Relaxed structures from a DFT study of these cases, among others:
- the reaction O(surface) + 2 HCl(g) → 2 Cl(surface) + H2O(g) on initially bare α-Al2O3(1-102), after replacing 0.8 O per nm² by 2 Cl each
- the reaction O(surface) + Cl2(g) → 2 Cl(surface) + 1/2 O2(g) on initially bare α-Al2O3(1-102), after replacing 0.8 O per nm² by 2 Cl each
- the reaction O(surface) + 2 HCl(g) → 2 Cl(surface) + H2O(g) on initially bare α-Al2O3(1-102), after replacing 1.6 O per nm² by 2 Cl each
- the reaction O(surface) + Cl2(g) → 2 Cl(surface) + 1/2 O2(g) on initially bare α-Al2O3(1-102), after replacing 1.6 O per nm² by 2 Cl each
- the removal of one surface atom as AlCl3(g) on initially bare α-Al2O3(1-102), after replacing 1.6 O per nm² by 2 Cl each
- the reaction O(surface) + 2 HCl(g) → 2 Cl(surface) + H2O(g) on initially bare α-Al2O3(1-102), after replacing 4.1 O per nm² by 2 Cl each
- the reaction O(surface) + Cl2(g) → 2 Cl(surface) + 1/2 O2(g) on initially bare α-Al2O3(1-102), after replacing 4.1 O per nm² by 2 Cl each
- the removal of one surface atom as AlCl3(g) on initially bare α-Al2O3(1-102), after replacing 4.1 O per nm² by 2 Cl each

They can include metastable forms and reference structures, such as a clean host or a free molecule. Learned potentials proposed many of the starting structures, and made any amorphous part.

The surface at one coverage (Al60Cl2O89), relaxed in r2SCAN+rVV10 with the first 50 atoms held:
151
Lattice="10.7983 0 0 0.6738 11.2722 0 0 0 28" pbc="T T F"
O 1.942 0.214 2
O 6.597 0.615 2
O 8.556 2.468 2
O 2.412 2.869 2
O 4.371 4.723 2
O 9.026 5.123 2
O 10.985 6.977 2
O 4.841 7.378 2
O 6.8 9.231 2
O 0.657 9.632 2
Al 8.32 0.701 2.405
Al 1.066 1.7 2.405
Al 4.136 2.955 2.405
Al 7.68 3.955 2.405
Al 10.75 5.21 2.405
Al 3.495 6.209 2.405
Al 6.565 7.464 2.405
Al 10.109 8.464 2.405
Al 2.38 9.719 2.405
Al 5.924 10.718 2.405
O 10.227 0.906 2.92
O 4.373 1.151 2.92
O 6.042 3.16 2.92
O 10.987 3.405 2.92
O 1.858 5.415 2.92
O 6.802 5.66 2.92
O 8.472 7.669 2.92
O 2.617 7.914 2.92
O 4.287 9.924 2.92
O 9.231 10.169 2.92
Al 2.884 0.315 3.686
Al 6.163 1.457 3.686
Al 9.498 2.569 3.686
Al 1.979 3.712 3.686
Al 5.314 4.824 3.686
Al 8.592 5.966 3.686
Al 1.129 7.078 3.686
Al 4.408 8.221 3.686
Al 7.743 9.333 3.686
Al 11.021 10.475 3.686
O 7.975 1.323 4.135
O 1.775 1.754 4.135
O 3.791 3.577 4.135
O 8.389 4.008 4.135
O 10.404 5.831 4.135
O 4.204 6.263 4.135
O 6.22 8.086 4.135
O 10.818 8.517 4.135
O 2.035 10.34 4.135
O 6.633 10.772 4.135
O 5.486 1.722 5.411
O 10.098 2.15 5.415
O 1.306 3.985 5.413
O 5.911 4.402 5.41
O 7.918 6.235 5.411
O 1.721 6.665 5.417
O 3.729 8.489 5.411
O 8.334 8.911 5.405
O 10.351 10.744 5.407
O 4.149 11.168 5.415
Al 8.594 0.923 5.802
Al 1.113 2.055 5.808
Al 4.412 3.18 5.805
Al 7.717 4.303 5.805
Al 11.025 5.443 5.805
Al 3.535 6.565 5.81
Al 6.829 7.682 5.802
Al 10.142 8.816 5.79
Al 2.659 9.944 5.808
Al 5.958 11.073 5.801
O 7.098 0.091 6.492
O 1.231 0.344 6.512
O 2.915 2.346 6.496
O 7.854 2.591 6.498
O 9.53 4.609 6.493
O 3.666 4.854 6.497
O 5.338 6.852 6.486
O 10.28 7.121 6.515
O 1.152 9.12 6.518
O 6.086 9.364 6.49
Al 3.045 0.637 7.207
Al 6.351 1.758 7.195
Al 9.662 2.903 7.183
Al 2.177 4.028 7.19
Al 5.468 5.154 7.197
Al 8.771 6.281 7.189
Al 1.296 7.409 7.213
Al 4.592 8.532 7.202
Al 7.865 9.652 7.176
Al 11.225 10.784 7.192
O 9.688 9.575 7.531
O 4.857 0.532 7.585
O 9.472 0.955 7.591
O 0.673 2.807 7.578
O 5.278 3.218 7.58
O 7.283 5.05 7.574
O 1.089 5.489 7.591
O 3.092 7.307 7.587
O 7.694 7.737 7.589
O 3.504 9.985 7.589
O 8.986 3.201 8.847
O 9.406 5.882 8.849
O 5.186 8.133 8.845
O 2.374 0.941 8.856
O 6.983 1.361 8.854
O 2.795 3.625 8.857
O 4.818 5.445 8.866
O 0.612 7.736 8.919
O 7.255 9.949 8.864
O 0.991 10.3 8.947
Al 10.24 9.129 9.162
Al 5.44 0.086 9.325
Al 8.771 1.247 9.293
Al 1.303 2.392 9.296
Al 4.614 3.486 9.31
Al 7.873 4.635 9.301
Al 0.401 5.702 9.303
Al 3.781 6.969 9.336
Al 6.926 8.012 9.319
Al 2.893 10.201 9.356
O 10.576 1.586 10.035
O 4.739 1.779 10.075
O 6.405 3.787 10.071
O 0.543 4.032 10.071
O 2.237 6.025 10.072
O 7.164 6.301 10.063
O 8.894 8.32 10.087
O 2.904 8.522 10.108
O 4.634 10.557 10.086
O 9.648 10.764 10.098
Al 3.104 0.971 10.606
Al 6.626 1.976 10.589
Al 9.697 3.257 10.576
Al 2.47 4.236 10.599
Al 5.524 5.49 10.598
Al 9.048 6.507 10.576
Al 1.418 7.596 10.616
Al 7.961 9.982 10.607
Al 0.691 11.157 10.562
O 2.387 11.117 10.95
O 6.424 0.207 10.981
O 8.365 2.062 10.975
O 2.22 2.471 10.986
O 4.187 4.312 10.995
O 8.823 4.735 10.979
O 10.787 6.549 10.982
O 4.67 6.972 11.003
O 6.653 8.808 10.99
Al 4.864 8.806 11.076
Cl 11.282 9.238 11.971
Cl 4.247 9.429 13.035

The surface at one coverage (Al60Cl2O89), relaxed in r2SCAN+rVV10 with the first 50 atoms held:
151
Lattice="10.7983 0 0 0.6738 11.2722 0 0 0 28" pbc="T T F"
O 1.942 0.214 2
O 6.597 0.615 2
O 8.556 2.468 2
O 2.412 2.869 2
O 4.371 4.723 2
O 9.026 5.123 2
O 10.985 6.977 2
O 4.841 7.378 2
O 6.8 9.231 2
O 0.657 9.632 2
Al 8.32 0.701 2.405
Al 1.066 1.7 2.405
Al 4.136 2.955 2.405
Al 7.68 3.955 2.405
Al 10.75 5.21 2.405
Al 3.495 6.209 2.405
Al 6.565 7.464 2.405
Al 10.109 8.464 2.405
Al 2.38 9.719 2.405
Al 5.924 10.718 2.405
O 10.227 0.906 2.92
O 4.373 1.151 2.92
O 6.042 3.16 2.92
O 10.987 3.405 2.92
O 1.858 5.415 2.92
O 6.802 5.66 2.92
O 8.472 7.669 2.92
O 2.617 7.914 2.92
O 4.287 9.924 2.92
O 9.231 10.169 2.92
Al 2.884 0.315 3.686
Al 6.163 1.457 3.686
Al 9.498 2.569 3.686
Al 1.979 3.712 3.686
Al 5.314 4.824 3.686
Al 8.592 5.966 3.686
Al 1.129 7.078 3.686
Al 4.408 8.221 3.686
Al 7.743 9.333 3.686
Al 11.021 10.475 3.686
O 7.975 1.323 4.135
O 1.775 1.754 4.135
O 3.791 3.577 4.135
O 8.389 4.008 4.135
O 10.404 5.831 4.135
O 4.204 6.263 4.135
O 6.22 8.086 4.135
O 10.818 8.517 4.135
O 2.035 10.34 4.135
O 6.633 10.772 4.135
O 5.493 1.724 5.418
O 10.093 2.158 5.409
O 1.298 3.979 5.415
O 5.911 4.403 5.414
O 7.915 6.23 5.417
O 1.726 6.664 5.408
O 3.732 8.488 5.41
O 8.333 8.916 5.413
O 10.34 10.738 5.405
O 4.157 11.174 5.411
Al 8.595 0.924 5.792
Al 1.106 2.049 5.804
Al 4.409 3.177 5.807
Al 7.715 4.305 5.807
Al 11.023 5.44 5.806
Al 3.538 6.561 5.806
Al 6.83 7.689 5.806
Al 10.139 8.814 5.8
Al 2.664 9.95 5.805
Al 5.961 11.077 5.807
O 7.104 0.106 6.518
O 1.229 0.342 6.48
O 2.908 2.349 6.498
O 7.858 2.6 6.522
O 9.525 4.602 6.513
O 3.664 4.851 6.498
O 5.34 6.856 6.5
O 10.272 7.11 6.494
O 1.156 9.116 6.493
O 6.088 9.366 6.496
Al 3.033 0.642 7.21
Al 6.355 1.766 7.226
Al 9.66 2.906 7.193
Al 2.162 4.024 7.189
Al 5.468 5.151 7.197
Al 8.775 6.279 7.194
Al 1.292 7.413 7.181
Al 4.586 8.539 7.2
Al 7.885 9.658 7.194
Al 11.231 10.766 7.176
O 9.48 0.964 7.537
O 4.86 0.547 7.592
O 0.655 2.792 7.598
O 5.276 3.223 7.588
O 7.28 5.04 7.596
O 1.089 5.487 7.57
O 3.094 7.307 7.579
O 7.691 7.73 7.584
O 9.699 9.568 7.58
O 3.514 9.992 7.583
O 2.778 3.627 8.848
O 0.616 7.713 8.848
O 7.202 9.964 8.85
O 2.35 0.911 8.851
O 7.017 1.426 8.927
O 4.803 5.445 8.865
O 9.4 5.878 8.853
O 5.197 8.128 8.866
O 0.997 10.413 8.869
O 8.949 3.132 8.952
Al 8.805 1.181 9.171
Al 5.346 0.083 9.332
Al 1.331 2.323 9.312
Al 4.562 3.486 9.297
Al 7.855 4.631 9.334
Al 0.426 5.791 9.289
Al 3.689 6.904 9.313
Al 7 7.991 9.31
Al 10.303 9.144 9.296
Al 2.855 10.345 9.354
O 4.675 1.788 10.038
O 0.561 4.093 10.03
O 10.475 1.578 10.114
O 6.393 3.776 10.115
O 2.204 6.068 10.064
O 7.142 6.285 10.08
O 8.807 8.317 10.051
O 2.942 8.571 10.088
O 4.597 10.525 10.105
O 9.541 10.852 10.079
Al 6.409 1.969 10.63
Al 9.835 3.341 10.568
Al 2.425 4.262 10.582
Al 5.489 5.495 10.606
Al 9.055 6.52 10.577
Al 1.327 7.784 10.594
Al 4.846 8.759 10.622
Al 7.91 10.003 10.573
Al 11.442 11.011 10.612
O 6.36 0.206 10.953
Al 3.097 1.001 11.046
O 2.133 2.512 10.982
O 4.148 4.323 10.98
O 8.843 4.742 10.973
O 10.776 6.607 10.982
O 4.621 6.985 10.999
O 6.587 8.823 10.983
O 11.199 9.248 10.983
O 2.338 11.128 11.015
Cl 8.293 2.123 11.98
Cl 4.01 0.895 12.996

The surface at one coverage (Al60Cl4O88), relaxed in r2SCAN+rVV10 with the first 50 atoms held:
152
Lattice="10.7983 0 0 0.6738 11.2722 0 0 0 28" pbc="T T F"
O 1.942 0.214 2
O 6.597 0.615 2
O 8.556 2.468 2
O 2.412 2.869 2
O 4.371 4.723 2
O 9.026 5.123 2
O 10.985 6.977 2
O 4.841 7.378 2
O 6.8 9.231 2
O 0.657 9.632 2
Al 8.32 0.701 2.405
Al 1.066 1.7 2.405
Al 4.136 2.955 2.405
Al 7.68 3.955 2.405
Al 10.75 5.21 2.405
Al 3.495 6.209 2.405
Al 6.565 7.464 2.405
Al 10.109 8.464 2.405
Al 2.38 9.719 2.405
Al 5.924 10.718 2.405
O 10.227 0.906 2.92
O 4.373 1.151 2.92
O 6.042 3.16 2.92
O 10.987 3.405 2.92
O 1.858 5.415 2.92
O 6.802 5.66 2.92
O 8.472 7.669 2.92
O 2.617 7.914 2.92
O 4.287 9.924 2.92
O 9.231 10.169 2.92
Al 2.884 0.315 3.686
Al 6.163 1.457 3.686
Al 9.498 2.569 3.686
Al 1.979 3.712 3.686
Al 5.314 4.824 3.686
Al 8.592 5.966 3.686
Al 1.129 7.078 3.686
Al 4.408 8.221 3.686
Al 7.743 9.333 3.686
Al 11.021 10.475 3.686
O 7.975 1.323 4.135
O 1.775 1.754 4.135
O 3.791 3.577 4.135
O 8.389 4.008 4.135
O 10.404 5.831 4.135
O 4.204 6.263 4.135
O 6.22 8.086 4.135
O 10.818 8.517 4.135
O 2.035 10.34 4.135
O 6.633 10.772 4.135
O 5.491 1.731 5.409
O 10.088 2.15 5.419
O 1.308 3.98 5.41
O 5.907 4.402 5.423
O 7.922 6.236 5.411
O 1.731 6.661 5.417
O 3.732 8.481 5.41
O 8.331 8.915 5.405
O 10.344 10.75 5.408
O 4.146 11.166 5.402
Al 8.582 0.927 5.807
Al 1.102 2.062 5.8
Al 4.424 3.176 5.805
Al 7.717 4.302 5.804
Al 11.025 5.423 5.804
Al 3.55 6.57 5.805
Al 6.843 7.699 5.799
Al 10.132 8.825 5.795
Al 2.653 9.932 5.8
Al 5.957 11.081 5.794
O 7.086 0.092 6.48
O 1.23 0.35 6.492
O 2.92 2.351 6.491
O 7.843 2.599 6.515
O 9.526 4.597 6.517
O 3.678 4.856 6.509
O 5.351 6.869 6.516
O 10.279 7.111 6.5
O 1.145 9.119 6.5
O 6.087 9.361 6.489
Al 3.038 0.64 7.17
Al 6.368 1.748 7.238
Al 9.643 2.862 7.219
Al 2.193 4.018 7.199
Al 5.455 5.147 7.226
Al 8.792 6.284 7.179
Al 1.293 7.407 7.175
Al 4.619 8.534 7.222
Al 7.854 9.697 7.223
Al 11.202 10.82 7.18
O 4.832 0.537 7.539
O 9.679 9.584 7.549
O 9.431 0.967 7.614
O 0.671 2.797 7.574
O 5.314 3.217 7.648
O 7.278 5.082 7.564
O 1.091 5.477 7.578
O 3.105 7.317 7.59
O 7.734 7.745 7.582
O 3.507 9.973 7.566
O 2.345 0.899 8.837
O 2.834 3.585 8.847
O 0.594 7.707 8.842
O 6.922 1.226 8.886
O 8.951 3.197 8.881
O 4.846 5.513 8.873
O 9.359 5.862 8.906
O 5.244 8.169 8.94
O 7.145 9.911 8.9
O 1.002 10.356 8.87
Al 5.463 0.136 9.238
Al 7.919 4.707 9.21
Al 10.296 9.168 9.182
Al 1.32 2.362 9.266
Al 0.383 5.733 9.282
Al 3.696 6.867 9.293
Al 7.131 8.113 9.272
Al 2.82 10.269 9.271
Al 8.601 1.188 9.422
Al 4.717 3.311 9.437
O 10.608 1.558 10.03
O 0.559 4.043 10.023
O 2.22 6.038 10.04
O 4.608 10.533 10.028
O 4.687 1.617 10.103
O 6.486 3.955 10.125
O 8.875 8.322 10.116
O 2.89 8.558 10.066
O 7.177 6.431 10.167
O 9.654 10.786 10.161
Al 9.841 3.179 10.496
Al 2.488 4.23 10.544
Al 3.081 0.958 10.595
Al 5.501 5.567 10.597
Al 1.311 7.69 10.561
Al 4.692 8.782 10.617
Al 0.673 11.081 10.594
Al 9.02 6.518 10.816
O 10.803 6.5 10.941
O 2.204 2.466 10.964
O 4.203 4.308 10.955
O 4.585 7.018 11.011
O 2.387 11.062 10.983
O 8.463 2.108 11.114
O 8.785 4.614 11.077
O 11.154 9.168 11.052
Al 7.442 3.426 11.557
Al 9.387 9.406 11.574
Cl 6.385 9.326 11.931
Cl 8.872 7.529 12.882
Cl 9.633 10.839 13.15
Cl 6.49 4.005 13.321

The surface at one coverage (Al60Cl10O85), relaxed in r2SCAN+rVV10 with the first 50 atoms held:
155
Lattice="10.7983 0 0 0.6738 11.2722 0 0 0 28" pbc="T T F"
O 1.942 0.214 2
O 6.597 0.615 2
O 8.556 2.468 2
O 2.412 2.869 2
O 4.371 4.723 2
O 9.026 5.123 2
O 10.985 6.977 2
O 4.841 7.378 2
O 6.8 9.231 2
O 0.657 9.632 2
Al 8.32 0.701 2.405
Al 1.066 1.7 2.405
Al 4.136 2.955 2.405
Al 7.68 3.955 2.405
Al 10.75 5.21 2.405
Al 3.495 6.209 2.405
Al 6.565 7.464 2.405
Al 10.109 8.464 2.405
Al 2.38 9.719 2.405
Al 5.924 10.718 2.405
O 10.227 0.906 2.92
O 4.373 1.151 2.92
O 6.042 3.16 2.92
O 10.987 3.405 2.92
O 1.858 5.415 2.92
O 6.802 5.66 2.92
O 8.472 7.669 2.92
O 2.617 7.914 2.92
O 4.287 9.924 2.92
O 9.231 10.169 2.92
Al 2.884 0.315 3.686
Al 6.163 1.457 3.686
Al 9.498 2.569 3.686
Al 1.979 3.712 3.686
Al 5.314 4.824 3.686
Al 8.592 5.966 3.686
Al 1.129 7.078 3.686
Al 4.408 8.221 3.686
Al 7.743 9.333 3.686
Al 11.021 10.475 3.686
O 7.975 1.323 4.135
O 1.775 1.754 4.135
O 3.791 3.577 4.135
O 8.389 4.008 4.135
O 10.404 5.831 4.135
O 4.204 6.263 4.135
O 6.22 8.086 4.135
O 10.818 8.517 4.135
O 2.035 10.34 4.135
O 6.633 10.772 4.135
O 5.488 1.727 5.408
O 10.086 2.156 5.389
O 1.305 3.989 5.414
O 5.897 4.413 5.416
O 7.921 6.238 5.405
O 1.72 6.649 5.426
O 3.733 8.471 5.421
O 8.346 8.932 5.41
O 10.353 10.73 5.411
O 4.158 11.172 5.404
Al 8.611 0.929 5.797
Al 1.081 2.049 5.792
Al 4.41 3.175 5.794
Al 7.71 4.324 5.792
Al 11.025 5.436 5.798
Al 3.527 6.546 5.807
Al 6.854 7.691 5.802
Al 10.156 8.825 5.807
Al 2.658 9.94 5.803
Al 5.964 11.086 5.801
O 7.098 0.119 6.516
O 1.229 0.333 6.48
O 2.904 2.348 6.476
O 7.834 2.613 6.48
O 9.523 4.609 6.473
O 5.34 6.843 6.535
O 10.293 7.112 6.531
O 1.169 9.095 6.531
O 6.097 9.366 6.506
O 3.66 4.849 6.551
Al 3.028 0.663 7.18
Al 6.387 1.779 7.226
Al 9.62 2.921 7.199
Al 2.133 3.999 7.217
Al 5.467 5.13 7.236
Al 8.815 6.264 7.225
Al 1.27 7.392 7.245
Al 4.607 8.519 7.196
Al 7.907 9.7 7.202
Al 11.226 10.786 7.228
O 9.452 0.97 7.528
O 0.626 2.801 7.541
O 7.726 7.746 7.535
O 3.571 9.991 7.549
O 4.852 0.591 7.574
O 5.275 3.23 7.576
O 7.271 5.074 7.579
O 1.111 5.481 7.646
O 3.083 7.284 7.6
O 9.723 9.564 7.596
O 2.336 0.868 8.846
O 8.904 3.154 8.851
O 2.65 3.477 8.867
O 9.448 5.745 8.859
O 5.193 8.043 8.885
O 7.168 10 8.867
O 1.079 10.335 8.893
O 7.003 1.397 8.971
O 4.737 5.294 9.04
O 0.59 7.628 9
Al 1.254 2.258 9.2
Al 4.353 3.421 9.157
Al 8.025 4.669 9.232
Al 7.031 8.048 9.177
Al 2.957 10.373 9.231
Al 5.391 0.208 9.276
Al 8.903 1.378 9.263
Al 0.377 5.785 9.343
Al 3.689 6.852 9.269
Al 10.296 9.078 9.303
O 10.623 1.394 9.887
O 4.809 1.965 10.045
O 7.24 6.362 10
O 8.767 8.425 9.981
O 3.04 8.702 9.997
O 4.692 10.553 10.114
O 9.495 10.949 10.067
O 6.611 3.94 10.24
O 2.199 6.292 10.312
Al 6.495 2.142 10.606
Al 11.284 11.031 10.567
Cl 0.502 3.948 10.654
Al 5.828 5.508 10.73
Al 4.833 8.722 10.708
Al 7.993 10.054 10.661
Al 1.526 8.028 10.752
O 6.639 8.63 10.926
O 11.139 9.283 10.95
O 4.581 6.869 11.022
O 6.142 0.131 11.068
Al 8.109 7.442 11.437
Cl 10.144 6.502 11.802
Cl 1.559 0.136 11.86
Cl 8.251 2.118 11.866
Cl 3.947 4.199 11.902
Al 5.178 11.061 11.866
Al 3.158 6.269 11.975
O 2.267 7.767 12.371
O 4.562 9.444 12.386
Cl 6.975 5.958 12.766
Cl 8.574 9.316 12.801
Cl 4.429 1.217 13.394
Al 3.335 8.714 13.442
Cl 4.045 6.664 14.138
Cl 2.654 9.815 15.062

The surface at one coverage (Al60Cl16O82), relaxed in r2SCAN+rVV10 with the first 50 atoms held:
158
Lattice="10.7983 0 0 0.6738 11.2722 0 0 0 28" pbc="T T F"
O 1.942 0.214 2
O 6.597 0.615 2
O 8.556 2.468 2
O 2.412 2.869 2
O 4.371 4.723 2
O 9.026 5.123 2
O 10.985 6.977 2
O 4.841 7.378 2
O 6.8 9.231 2
O 0.657 9.632 2
Al 8.32 0.701 2.405
Al 1.066 1.7 2.405
Al 4.136 2.955 2.405
Al 7.68 3.955 2.405
Al 10.75 5.21 2.405
Al 3.495 6.209 2.405
Al 6.565 7.464 2.405
Al 10.109 8.464 2.405
Al 2.38 9.719 2.405
Al 5.924 10.718 2.405
O 10.227 0.906 2.92
O 4.373 1.151 2.92
O 6.042 3.16 2.92
O 10.987 3.405 2.92
O 1.858 5.415 2.92
O 6.802 5.66 2.92
O 8.472 7.669 2.92
O 2.617 7.914 2.92
O 4.287 9.924 2.92
O 9.231 10.169 2.92
Al 2.884 0.315 3.686
Al 6.163 1.457 3.686
Al 9.498 2.569 3.686
Al 1.979 3.712 3.686
Al 5.314 4.824 3.686
Al 8.592 5.966 3.686
Al 1.129 7.078 3.686
Al 4.408 8.221 3.686
Al 7.743 9.333 3.686
Al 11.021 10.475 3.686
O 7.975 1.323 4.135
O 1.775 1.754 4.135
O 3.791 3.577 4.135
O 8.389 4.008 4.135
O 10.404 5.831 4.135
O 4.204 6.263 4.135
O 6.22 8.086 4.135
O 10.818 8.517 4.135
O 2.035 10.34 4.135
O 6.633 10.772 4.135
O 5.496 1.735 5.404
O 10.094 2.152 5.418
O 1.305 3.99 5.427
O 5.898 4.412 5.413
O 7.92 6.232 5.406
O 1.717 6.644 5.429
O 3.725 8.462 5.419
O 8.344 8.925 5.406
O 10.348 10.741 5.414
O 4.162 11.169 5.39
Al 8.611 0.935 5.806
Al 1.098 2.056 5.8
Al 4.418 3.182 5.795
Al 7.712 4.307 5.796
Al 11.023 5.441 5.805
Al 3.521 6.559 5.804
Al 6.84 7.686 5.797
Al 10.156 8.822 5.809
Al 2.649 9.928 5.796
Al 5.966 11.082 5.796
O 7.102 0.114 6.512
O 1.231 0.336 6.459
O 2.913 2.354 6.468
O 7.849 2.6 6.492
O 9.53 4.594 6.49
O 3.667 4.867 6.538
O 5.329 6.854 6.541
O 10.283 7.109 6.546
O 1.153 9.075 6.477
O 6.086 9.36 6.496
Al 3.037 0.65 7.141
Al 6.38 1.787 7.216
Al 9.653 2.903 7.246
Al 2.167 4.03 7.216
Al 5.45 5.148 7.24
Al 8.792 6.257 7.215
Al 4.589 8.52 7.212
Al 7.903 9.685 7.178
Al 11.232 10.78 7.213
Al 1.266 7.414 7.263
O 4.849 0.588 7.532
O 7.701 7.731 7.523
O 3.553 9.985 7.526
O 9.47 0.964 7.605
O 0.676 2.803 7.603
O 5.29 3.244 7.59
O 7.259 5.055 7.563
O 3.066 7.306 7.649
O 9.695 9.582 7.594
O 1.109 5.499 7.657
O 2.361 0.863 8.794
O 2.801 3.536 8.845
O 7.126 9.965 8.831
O 1.07 10.236 8.784
O 8.909 3.109 8.886
O 9.382 5.731 8.854
O 5.152 8.077 8.92
O 6.948 1.386 8.951
O 4.752 5.384 9.031
O 0.567 7.649 9.039
Al 6.978 8.03 9.142
Al 5.389 0.194 9.212
Al 1.525 2.35 9.207
Al 4.511 3.475 9.249
Al 7.968 4.612 9.209
Al 2.849 10.376 9.182
Al 8.753 1.32 9.294
Al 11.092 5.829 9.297
Al 10.341 9.254 9.324
Al 3.686 6.896 9.354
O 7.194 6.333 9.971
O 8.759 8.438 9.966
O 4.753 1.876 10.069
O 3.005 8.781 10.108
O 4.647 10.589 10.078
O 6.478 3.888 10.168
O 9.371 10.912 10.212
Cl 10.812 1.197 10.406
O 2.2 6.368 10.444
Cl 0.521 4.013 10.516
Al 7.83 10.002 10.604
Al 1.489 8.04 10.724
Al 6.421 2.089 10.817
Al 5.76 5.536 10.752
Al 4.809 8.837 10.786
O 6.631 8.599 10.934
O 6.124 0.148 10.968
O 11.107 9.273 11.007
O 4.529 6.941 11.131
Al 8.098 7.344 11.305
Al 4.349 0.48 11.601
Cl 8.384 2.243 11.717
Cl 4.07 4.207 11.681
Cl 10.058 6.48 11.8
Al 10.398 10.644 11.786
Cl 2.443 1.362 12.039
Al 3.087 6.174 12.148
Cl 7.005 5.961 12.737
Cl 8.597 9.532 12.791
Cl 2.048 7.995 12.923
Cl 4.763 9.829 12.862
Cl 5.512 1.871 13.021
Cl 1.53 4.815 13.411
Cl 10.509 0.13 13.562
Cl 4.28 6.204 14.26
Al 2.663 5.079 15.31
Cl 3.372 3.236 15.969
Cl 1.627 6.342 16.6
